Computed values

1. VIn2Ga (P42/mnm): DFT-PBE magnetic moment per atom 0.2 μ_B/atom
2. ordered InSe$_{0.5}$S$_{0.5}$, atomically thin sheet: HSE06@PBE (remark: doubtful) conduction band minimum below the vacuum level 4.1 eV
3. Cd3ZnTe2Se2 (Cmm2), +0.75% uniaxial strain along [010]: PET-OMAD-S (machine-learned potential) average volume per atom 30 Å³ per atom
4. AlC$_2$Ti$_3$ MAX phase, -1.5% strain applied along the [0001] axis: DFT (r2SCAN) near-Fermi-level density of states (DOS, window half-width ≈ 0.4 eV) 0.281 states/eV per atom
5. cubic CoSiV (F$\bar{4}$3m), +1% strain applied along the [001] axis: DFT (r2SCAN) calculated lowest direct bandgap 1.342 eV
6. hexagonal S$_4$TaW (P$\bar{6}$m2): rev-vdW-DF2 (remark: without LO-TO splitting) highest phonon wavenumber at q = 0 (without LO–TO splitting) 412 cm^-1
7. tetragonal CdO$_2$Sn (P4/nmm): PBE+D3 (remark: doubtful: it includes the strain energy of another functional's geometry) E$_{form}$ -1.0 eV/atom
8. BiSbSeTe$_2$, atomically thin sheet: PET-OMat-S (machine-learned potential) in-plane ⟨Y$_{2D}$⟩ 41.32 N/m